According to r2SCAN with spin-orbit coupling, self-consistent, tetragonal Fe2PoO5 (P4/mmm, No. 123) has a magnetic anisotropy energy density K calculated self-consistently with r²SCAN of -2.26 MJ/m³ and a self-consistent r2SCAN magnetic anisotropy energy per magnetic atom of -0.784 meV.